First-principles data

compound & symmetry & case & theory & result \\
\hline
Mn$_{2}$VAl & P4/mmm & - & r2SCAN & volume 13.9 Å³ per atom \\
Np$_{2}$C$_{3}$ (neptunium sesquicarbide) & I$\bar{4}$3d & 237Np Mössbauer spectrum & r2SCAN & δ(Np) relative to NpAl$_{2}$ 1 mm/s \\